First-principles data

* SnSeTe, sheet: rev-vdW-DF2 (remark: doubtful: two programs disagree under rev-vdW-DF2) density of states within about 0.2 eV of the Fermi energy 0.348 states/eV per atom
* Ga3AlN2As2 (space group Pm): r2SCAN meta-GGA density of states within about 0.2 eV of the Fermi energy 0.021 states/eV per atom
* hexagonal CaAu5 (space group P6/mmm, hexagonal): r2SCAN meta-GGA (remark: doubtful) density of states within about 0.2 eV of the Fermi energy 0.312 states/eV per atom
* orthorhombic MnPt2Ni5 (space group Cmmm, orthorhombic), keeping the MnFe2Ni5 lattice: vdW-DF-C09 density of states within about 0.2 eV of the Fermi energy 1.546 states/eV per atom, spin polarization near EF -10.40 %, maximum site-projected spin moment 2.683 Bohr magnetons
* orthorhombic AlBiS (space group Cmc21, orthorhombic), (001) in-plane biaxial strain of -3%: SCAN density of states within about 0.2 eV of the Fermi energy 0.126 states/eV per atom, mean in-plane stress σ∥ (positive = tensile) -3.083 GPa
* triclinic MoCo3SiGe3 (space group P1, triclinic), under an applied pressure of 2.5 GPa: r2SCAN meta-GGA density of states within about 0.2 eV of the Fermi energy 0.755 states/eV per atom
* Mg3Y2Co2 (space group C2/m), +4.5% biaxial strain in the (010) plane: DFT (PBEsol) density of states within about 0.2 eV of the Fermi energy 0.820 states/eV per atom, strain energy per atom 11.47 meV atom⁻¹, mean in-plane stress σ∥ (positive = tensile) 1.810 GPa
* tetragonal Mn4CoPtNi4 (space group P4/m, tetragonal), (001) in-plane biaxial strain of +3%: DFT-LDA (remark: not the ground state) density of states within about 0.2 eV of the Fermi energy 1.150 states/eV per atom, spin polarization near EF 25.75 %, maximum site-projected spin moment 2.979 Bohr magnetons